DFT results

We ran r²SCAN on Ga<sub>2</sub>Zr<sub>3</sub> [#127] (+3% shear strain between [100] and [001]) and found that its mean distance to the nearest neighbour is 2.703 Å, its shortest distance from Zr to its first shell of neighbours is 2.757 Å and its longest distance from Zr to its first shell of neighbours is 3.706 Å.